{"compound": "otherwise H-terminated Ge(110)", "system": "band of the bend of GeH bonded to three Ge (2 modes per cell) beside the reacting site before the step GeH4(g) → GeH3* + H* (at two bonded surface atoms (bare Ge and bare Ge)), 1.4 nm² surface cell", "method": "r²SCAN+rVV10", "ω_harm (lowest mode of the band) [1/cm]": 566, "harmonic frequency ω of the band's highest-frequency mode [1/cm]": 580}